Simulation summary

monoclinic Zr$_{9}$PdMg$_{20}$O$_{40}$ [C2/m, no. 12] was studied in PBE0, where its calculated energy gap including spin-orbit interaction equals 4.55 eV, its density equals 3.82 g/cm3 and its energy relative to the most stable decomposition products equals 89 meV per atom.